DFT results

According to PBE, In2GaSb3 [P3m1] (-3% strain applied along the [0001] axis) has an electronic density of states near the Fermi level (within about 0.2 eV) of 0.039 states/eV per atom, a strain energy per atom of 6.570 meV atom⁻¹ and a σ_uniaxial (tensile > 0) of -2.021 GPa.
At the PET-OMAD-S (machine-learned potential) level, TlBi2 [P6/mmm] shows a Voigt–Reuss–Hill shear modulus of 9.96 GPa, a modulus of elasticity (Hill average) of 27.82 GPa, a c11 of 62.03 GPa, a c12 of 49.13 GPa, a c13 of 24.65 GPa and a c33 of 82.12 GPa.